First-principles data

Within r2SCAN+rVV10 shifted to the HSE06 gap, CsHgGa$_{2}$I$_{8}$ in P-3, #147 is found to have an efficiency of an ideal solar cell 0.5 μm thick by direct absorption of 5.6 %.
Within r2SCAN + spin-orbit coupling, electrons in TaVO5 in P21/c is found to have a Seebeck coefficient at 600 K (doping 1e+21 per cm³) of -51 μV/K.
Within r2SCAN + spin-orbit coupling, Y2CoPt3Si4 in P-4m2 is found to have an orbital moments (spins along c, Co) of 0.037 μB and an orbital moments (spins along a, Co) of 0.048 μB.
Within r2SCAN+rVV10, BaLaAuTe$_{3}$ in Pnma, #62 is found to have a field gradient Vzz (Au) of -6.21 ×10²¹ V/m², a field gradient's asymmetry (Au) of 0.51, a quadrupole coupling size (Au) of 82.1 MHz and a highest NQR line (Au) of 42.8 MHz.
Mo2MnB2 in Immm was studied in r2SCAN, where its elastic constant (C44) equals 94.4 GPa.
Within r2SCAN, Ba$_{2}$PtSn$_{6}$ in P-3m1, #164 is found to have a field gradient Vzz (Pt) of -16.4 ×10²¹ V/m² and a field gradient's asymmetry (Pt) of 0.00.
Cr on Sn's site in In4Sn3O12 in P1 (site 1a at 0.4 0.69 0.86, in the growth that favours it most) was studied in r2SCAN with HSE06 band edges, where its formation energy with Fermi level in mid gap equals 0.24 eV.
Within HSE06, the Al$_{\mathrm{Ge}}$-H$_{\mathrm{i}}$ associate in alpha-quartz GeO$_{2}$ is found to have a binding energy (positive if they attract) (Fermi level at the host's own trapped hole's level) of -0.05 eV and a binding energy (positive if they attract) (Fermi level at mid-gap) of 1.28 eV.
Within r2SCAN, Ni$_{5}$SbAs in P4/mmm, #123 is found to have a bulk modulus of 178 GPa.
Within HSE06 + spin-orbit coupling, Sc$_{2}$GeTe$_{4}$ in C2/m, #12 is found to have a undoped Seebeck coefficient (second, 300 K) of -415 μV/K.
Sr$_{2}$PdAuGa$_{4}$ in Amm2, #38 was studied in r2SCAN, where its quadrupole coupling size (Au) equals 179 MHz and its highest NQR line (Au) equals 103 MHz.
Within r2SCAN, BaIrO5 in P-1 is found to have a field gradient Vzz (Ir) of 6.71 ×10²¹ V/m² and a field gradient's asymmetry (Ir) of 0.53.